DFT results

andalusite (Al$_{2}$SiO$_{5}$), under 4 GPa / HSE06 / calculated bandgap energy: 6.9 eV; vs expt.: Al2SiO5 (andalusite, Pnnm) at ambient pressure: band gap = 9.2 eV (300 K, normal-incidence specular reflectance)
chalcopyrite silver aluminium telluride / PBEsol+D3(BJ) / ΔH$_{f}$: -0.2 eV/atom
HgCu$_{2}$GeSeS$_{2}$Te (space group Cm), lattice parameters set to Cu$_{2}$HgSiSeS$_{2}$Te values / HSE06 / calculated direct band gap: 0.811 eV
paramontroseite VO2 (space group Pnma), -1.6% biaxial strain in the (010) plane / r²SCAN / electronic density of states near the Fermi level (within about 0.4 eV): 0.410 states/eV per atom / DOS spin polarization near E$_{F}$: 99.90 % / maximum site-projected spin moment: 0.837 Bohr magnetons / strain energy: 3.025 meV per atom / mean in-plane normal stress in the tension-positive convention: -2.930 GPa
Sn$_{2}$NiCuAg$_{4}$ (space group Pm), uniaxial strain ε = +1% along [100] / r²SCAN / electronic density of states near the Fermi level (within about 0.2 eV): 0.335 states/eV per atom
Yb2AgAuIn4 (space group Amm2) / r²SCAN / lattice constant a: 7.511 Å / cell length b: 4.600 Å / unit-cell parameter c: 10.81 Å / crystallographic density D$_{x}$: 9.873 g/cm³ / ⟨d$_{NN}$⟩: 2.898 Å / smallest first-neighbour distance of silver: 2.827 Å
Zn$_{3}$Co$_{2}$Mn (space group Cmmm), (001)-plane biaxial strain: -0.5% / MACE-MPA-0 (machine-learned potential) / strain energy: 0.234 meV per atom / mean in-plane normal stress in the tension-positive convention: -0.633 GPa
Al$_{2}$MnMo$_{3}$C$_{2}$ (space group P3m1) / PET-OMat-S (machine-learned potential) (remark: without LO-TO splitting) / highest Γ-point phonon frequency: 620 cm⁻¹
MoCo3Si4 (space group R3), +3% biaxial strain in the (10-10) plane, other dimensions held / PBEsol / electronic density of states near the Fermi level (within about 0.2 eV): 0.782 states/eV per atom / strain energy: 29.50 meV per atom / mean in-plane normal stress in the tension-positive convention: 12.54 GPa
Ta4Pt5Pd (space group P4/mmm) / EAM (force field) (remark: doubtful: it relaxed to a cell whose proportions differ from the given one's by over 8%) / V/N: 16 Å^3/atom
AlSc$_{4}$AgSe$_{8}$ (space group P-42m), uniaxial strain ε = +2.4% along [100] / r²SCAN / directionally averaged hole effective mass (harmonic mean): 1.306 m_e / strain energy: 0.910 meV per atom / uniaxial stress σ (positive in tension): 0.456 GPa
Ni$_{5}$AuPt$_{4}$ (space group P4/mmm), nonmagnetic calculation / r²SCAN / V/N: 13 Å^3/atom
MoVTiN$_{3}$ (space group P3m1) / SCAN / electronic density of states near the Fermi level (within about 0.2 eV): 0.486 states/eV per atom
Hf7Rh6 (space group R-3m) / r²SCAN / ΔH$_{f}$: -0.7 eV/atom
ordered WS$_{1.5}$Se$_{0.5}$ (space group Cm), (100)-plane biaxial strain: -1.2% / r²SCAN+rVV10 / directionally averaged hole effective mass (harmonic mean): 0.746 m_e
CuAu-type copper indium disulfide, (001)-plane biaxial strain: -1.6% / r²SCAN / strong-absorption onset (α = 10 μm⁻¹): 1.988 eV / R at 589 nm: 26.27 % / real part of the complex refractive index at 589 nm: 2.978 / extinction coefficient k at 589 nm: 0.575 / real part of the complex refractive index at 193 nm: 2.301 / extinction coefficient k at 193 nm: 2.078; vs expt.: unstrained CuInS2 (chalcopyrite, I-42d): refractive index = 2.6
Sr4TeSe3 (space group P4/mmm) / CAM-B3LYP / calculated bandgap energy: 5.6 eV
NiMo$_{2}$ (space group I4/mcm) / PET-OMAD-S (machine-learned potential) / V/N: 14 Å^3/atom
Ni$_{2}$PdPtFe$_{6}$ (space group P4mm) / HSE06 / net magnetization: 2.1 μB per atom
ZrFr$_{2}$H$_{6}$ (space group P-3m1) / PBEsol (remark: doubtful) / mean high-frequency relative permittivity: 5.376 / long-wavelength index of refraction (isotropic average): 2.319
SnCu$_{6}$ (space group R-3m), (10-10)-plane biaxial strain: +1.5% / r²SCAN / electronic density of states near the Fermi level (within about 0.2 eV): 0.285 states/eV per atom / strain energy: 1.895 meV per atom / mean in-plane normal stress in the tension-positive convention: 1.232 GPa
Au$_{2}$NiMg$_{3}$ (space group P4/mmm) / MN15-L / electronic density of states near the Fermi level (within about 0.2 eV): 0.338 states/eV per atom
Co2PtNiN (space group P4/mmm), at 10 GPa / M06-SX / calculated bandgap energy: 0.0 eV
LiCe2OsO6 (space group P21/c) / HSE06 / calculated bandgap energy: 1.2 eV